Calculated properties

gas-phase dissociative ionization e⁻ + Si(nPr)F3 → Si(nPr)F2 + F⁺ + 2 e⁻ by CCSD(T)//ωB97X-D3(BJ) (remark: not checked against measurements) → thermochemical threshold at 0 K 24.44 eV
gas-phase ion-pair formation e⁻ + TiCl2(OMe)2 → TiCl(OMe)2⁺ + Cl⁻ + e⁻ by B2GP-PLYP-D3(BJ)//ωB97X-D3(BJ) (remark: not checked against measurements) → thermochemical threshold at 0 K 7.91 eV
gas-phase dissociative ionization e⁻ + SH(NEtMe) → SH + NEtMe⁺ (rearranged) + 2 e⁻ by ωB97M-V//ωB97X-D3(BJ) (remark: not checked against measurements) → thermochemical threshold at 0 K 7.70 eV
gas-phase dissociative attachment (e + Ru(CO)3(N2) → N2 + Ru(CO)3⁻) by CCSD(T)//ωB97X-D3(BJ) (remark: not checked against measurements; some of this molecule's thresholds have a large triples correction) → thermochemical threshold at 0 K -0.92 eV
RuF(OH) + F⁺ + 2e⁻ channel in the electron ionization of gas-phase RuF2(OH) by CCSD(T)//ωB97X-D3(BJ) (remark: not checked against measurements) → thermochemical threshold at 0 K 20.81 eV
gas-phase dissociative electron attachment e⁻ + Ta(OEt)2 → Ta(OEt)⁻ + OEt by PBE0-D3(BJ)//ωB97X-D3(BJ) (remark: not checked against measurements; a ground state's spin is unsure; a structure keeps a stray imaginary mode) → thermochemical threshold at 0 K 4.81 eV
gas-phase dissociative ionization e⁻ + RhCp(CO)2 → RhCp(CO)⁺ + CO + 2 e⁻ by ωB97M-V//ωB97X-D3(BJ) (remark: not checked against measurements; far from the other functionals) → thermochemical threshold at 0 K 8.87 eV
the gas-phase dissociative ionization e⁻ + HfCl4(NH3) → HfCl3(NH3) + Cl⁺ + 2 e⁻ by ωB97M-V//ωB97X-D3(BJ) (remark: not checked against measurements) → thermochemical threshold at 0 K 18.17 eV